Computed values

[r²SCAN+SOC] monoclinic KGeF3(010) slab [P2_1/m, no. 11], 11.2 Å film: electron affinity = 1.5 eV
[optB88-vdW] BaTlAs [P3m1], (11-20) surface, 6.9 Å film: electron affinity = 2.9 eV
[optB88-vdW] tetragonal CsAuC2(110) slab [P4/mmm, no. 123], 6.7 Å film: electron affinity = 2.6 eV
[MGGAC] tetragonal CsTl2NbTe4(001) slab [I-42m, no. 121], 18.0 Å film: electron affinity = 3.7 eV
[HSE06] monoclinic La2CoPtO6(010) slab [P2_1/c, no. 14], 5.8 Å film: electron affinity = 4.4 eV
[r²SCAN+rVV10] trigonal Al2Se3 [P3m1, no. 156], nanosheet, 1 layer (remark: doubtful): electron affinity = 5.1 eV
[SCAN+rVV10] orthorhombic Mg2ZnS2Se(110) slab [Cmc2_1, no. 36], 18.0 Å film: electron affinity = 3.3 eV
[HSE06] trigonal Ga2BP3(11-20) slab [P3m1, no. 156], 3.6 Å film: electron affinity = 3.6 eV
[GAM] rhombohedral BeZn4S5(11-20) slab [R3m, no. 160], 5.6 Å film: electron affinity = 3.3 eV
[LDA] rhombohedral YBr3 [R-3, no. 148], nanosheet, 2 layers: electron affinity = 3.8 eV
[r²SCAN+rVV10] CaPbO3 [Pnma], (001) surface, 11.3 Å film: electron affinity = 5.2 eV
[HSE12] InGaTe [P3m1], (11-20) surface, 4.2 Å film (remark: doubtful: this k-mesh is coarse for a metal): electron affinity = 3.7 eV